DFT results

Within DFT-PBEsol, a substitutional Na impurity at the Ge site (NaGe) in full-Heusler Co2MnGe (12.5% Na doping) is found to have a lattice constant a of 5.662 Å, an average bond length at the dopant site (8 nearest neighbors) of 2.535 Å and a relative change in mean atomic volume of 0.488 %.

Within DFT (r2SCAN), a substitutional Zr impurity at the Ti site (ZrTi) in L12 Pt3Ti in Pm-3m (12.5% Zr doping) is found to have a lattice constant a of 3.934 Å, an average bond length at the dopant site (12 nearest neighbors) of 2.818 Å and a relative change in mean atomic volume of 1.035 %.